Formula; Space group; Case; Method; Remark; Result; measured
Ge2Sb2Te5 (010) surface; Cm; 6.0 Å thick film; revPBE; doubtful: it includes the strain energy of another functional's geometry; surface energy γ 0.05 J m⁻²; -
4H-SnS2; -; -; PBE+D3(BJ); -; V/N 22.5 A^3/atom; -
ordered Cd0.5Hg0.5S0.5Te0.5 (11-20) surface; R3m; 6.6 Å thick film; DFT (PBEsol); -; electron affinity 4.36 eV; -
BN; Fmm2; 2D sheet, number of layers: 5; rev-vdW-DF2; -; energy of cleavage 0.32 J m⁻²; -
Ga2AlLi2As (11-20) surface; P3m1; 8.5 Å thick film; DFT (PBEsol); -; computed band gap 0.00 eV; -
Pt; Fm-3m; -; PW91; -; "mean density of states in a window of roughly ±0.4 eV centred on EF 1.565 states/eV per atom; ħω_p (directional average) 8.419 eV; directionally averaged resistivity–mean free path product 3.629 10⁻¹⁶ Ω m²"; plasma energy = 5.1 eV
TaCrO4; I41md; -; DFT (PBEsol); -; magnetization M 0.50 μ_B/atom; -
ordered In0.2Al0.8P0.6As0.4; R3m; -; PET-OMat-S (machine-learned potential); without LO-TO splitting; maximum zone-center phonon frequency (no LO-TO splitting) 450 cm-1; -
ordered In1.5Ga0.5NAs; Cmm2; -; PBE+D3(BJ); -; mean density of states in a window of roughly ±0.4 eV centred on EF 0.173 states/eV per atom; -
ordered In0.5Ga0.5P0.5As0.5; -; slab model of the (11-20) surface, approximately 8 Å thick, indexed in the ordered unit cell, with N on the outermost As sites; HSE06@PBE; -; computed minimum direct band gap 1.682 eV; -
TiVP4O14; P1; neutral O interstitial, 40-atom cell, from the pure elements; DFT (PBE); -; ΔEf 2.02 eV; -
ordered AlAs0.2Sb0.3P0.5; Pm; -; DFT (PBE); doubtful: it includes the strain energy of another functional's geometry; enthalpy of mixing ΔH_mix from the R3m end members Al5AsSb4 and Al5AsP4 43.90 meV/atom; -